When SmInSe₂ (R3̄m, No. 166) is calculated with DFT (PBEsol), the DOS near E_F (about ±0.4 eV) is 2.195 states/eV per atom, the degree of spin polarisation around E_F is 80.67 % and the largest atomic spin magnetic moment is 5.320 μ_B.
We ran r2SCAN meta-GGA on ZrSi2-type hafnium digermanide and found that its DOS near E_F (about ±0.4 eV) is 0.281 states/eV per atom.
We ran r2SCAN meta-GGA on Zr₂Ta₂SeSTe₆ (P3m1, No. 156) (1 + 1 superlattice) and found that its DOS near E_F (about ±0.4 eV) is 0.417 states/eV per atom.
When Zn₂Sn₂PBi₂Sb (P1, No. 1) is calculated with SCAN+rVV10, the DOS near E_F (about ±0.4 eV) is 0.090 states/eV per atom.
When UCo₂Ni₂Sn (Imm2, No. 44) (1 + 1 superlattice) is calculated with PBEsol+SOC, the DOS near E_F (about ±0.4 eV) is 1.417 states/eV per atom.
We ran LDA (VWN) on Zr₂Sc₂Co₃Ga (P4mm, No. 99) (2 + 2 superlattice) and found that its DOS near E_F (about ±0.4 eV) is 0.764 states/eV per atom, its degree of spin polarisation around E_F is 2.23 % and its largest atomic spin magnetic moment is 0.527 μ_B.
We ran HSE06 hybrid DFT on CaYSeS (P4/mmm, No. 123) (1 + 1 superlattice) and found that its DOS near E_F (about ±0.4 eV) is 0.261 states/eV per atom.
When Nb3Ru (Cmcm) is calculated with r2SCAN meta-GGA, the DOS near E_F (about ±0.4 eV) is 0.597 states/eV per atom.
We ran r2SCAN meta-GGA on Hf3Zr3Ru4Ir2 (Pmma) (2 + 2 superlattice) and found that its DOS near E_F (about ±0.4 eV) is 0.477 states/eV per atom.
We ran SCAN on PtSi₂ (Fm3̄m, No. 225) and found that its DOS near E_F (about ±0.4 eV) is 0.262 states/eV per atom.
We ran DFT (PBEsol) on Ag2Sb2TeSe (Pmc21) (1 + 1 superlattice) and found that its DOS near E_F (about ±0.4 eV) is 0.143 states/eV per atom.
We ran AM05 on MnCu4ZnIn2 (P4/mmm) and found that its DOS near E_F (about ±0.4 eV) is 0.367 states/eV per atom, its degree of spin polarisation around E_F is -23.26 % and its largest atomic spin magnetic moment is 3.398 μ_B.
When Mo₆AlPt (P4̄m2, No. 115) (2 + 2 superlattice) is calculated with LAK, the DOS near E_F (about ±0.4 eV) is 0.739 states/eV per atom.
When CoZnSn (Amm2, No. 38) is calculated with vdW-DF, the DOS near E_F (about ±0.4 eV) is 0.627 states/eV per atom.
When LiAu₂ (Fd3̄m, No. 227) is calculated with DFT-LDA, the DOS near E_F (about ±0.4 eV) is 0.270 states/eV per atom.
We ran MS-B86bl on MgHfZr (P2₁/m, No. 11) (2 + 2 superlattice) and found that its DOS near E_F (about ±0.4 eV) is 0.708 states/eV per atom.
We ran DFT-LDA on MoCoRhAl₃ (P4/mmm, No. 123) (1 + 1 superlattice) and found that its DOS near E_F (about ±0.4 eV) is 0.673 states/eV per atom.
We ran DFT (PBEsol) on Mg₂YSiGe (Cmme, No. 67) (2 + 2 superlattice) and found that its DOS near E_F (about ±0.4 eV) is 0.417 states/eV per atom.
We ran PBEsol+SOC on Zr₄In₂AlGa (Cmmm, No. 65) (2 + 2 superlattice) (remark: doubtful: the k-mesh, or the interpolation on it, may be too coarse) and found that its DOS near E_F (about ±0.4 eV) is 0.694 states/eV per atom.
When CoPtNiSi₃ (R3m, No. 160) is calculated with r2SCAN meta-GGA, the DOS near E_F (about ±0.4 eV) is 0.456 states/eV per atom.
We ran r2SCAN meta-GGA on ZrNbMo2SiGe (P21) (2 + 2 superlattice) and found that its DOS near E_F (about ±0.4 eV) is 0.570 states/eV per atom.
We ran r2SCAN meta-GGA on SrCaMg₄In₂O₂ (P4/mmm, No. 123) (1 + 1 superlattice) and found that its DOS near E_F (about ±0.4 eV) is 0.295 states/eV per atom.
When MnP-type zirconium monotelluride is calculated with r2SCAN-L, the DOS near E_F (about ±0.4 eV) is 0.488 states/eV per atom.
When Hf₆Ge₂N (P3̄1m, No. 162) is calculated with DFT-LDA, the DOS near E_F (about ±0.4 eV) is 0.756 states/eV per atom.
When V₄AlInC₂ (P3̄m1, No. 164) (2 + 2 superlattice) is calculated with r2SCAN meta-GGA, the DOS near E_F (about ±0.4 eV) is 0.601 states/eV per atom.
We ran r2SCAN meta-GGA on Ti₂CuAl₃ (P6̄m2, No. 187) and found that its DOS near E_F (about ±0.4 eV) is 0.422 states/eV per atom.
When CrFeCoRu (Pmm2) (2 + 2 superlattice) is calculated with r2SCAN meta-GGA (remark: doubtful), the DOS near E_F (about ±0.4 eV) is 0.844 states/eV per atom, the degree of spin polarisation around E_F is -40.69 % and the largest atomic spin magnetic moment is 3.025 μ_B.
We ran r2SCAN meta-GGA on TaAuCoCd (I4̄m2, No. 119) and found that its DOS near E_F (about ±0.4 eV) is 0.396 states/eV per atom, its degree of spin polarisation around E_F is -19.13 % and its largest atomic spin magnetic moment is 1.553 μ_B.
When ordered LaGe₀.₂₅Si₀.₇₅ (Pmm2, No. 25) is calculated with SCAN, the DOS near E_F (about ±0.4 eV) is 0.755 states/eV per atom.
When Ti₄CrMoCo₂ (P4/mmm, No. 123) (1 + 1 superlattice) is calculated with DFT-LDA, the DOS near E_F (about ±0.4 eV) is 0.990 states/eV per atom and the largest atomic spin magnetic moment is 0.000 μ_B.
When PdAu (Pm-3m) (1 + 1 superlattice) is calculated with DFT-LDA (remark: doubtful: the average over energy may be far from the value at the Fermi level itself, and can even change the other way), the DOS near E_F (about ±0.4 eV) is 0.768 states/eV per atom.
When NbIn (R3̄m, No. 166) is calculated with r2SCAN meta-GGA, the DOS near E_F (about ±0.4 eV) is 0.670 states/eV per atom.